DFT results

* zinc-blende ZnS [F-43m], S on Zn's site, charge +1, Cs but nearly C2v symmetry, local vibrational mode: the 2nd highest of 3, an asymmetric S-S-S stretch: DFT (r2SCAN) (remark: may lie within the host's longitudinal optical band) angle of the motion from a ⟨110⟩ direction (for the defect's S) 2 degrees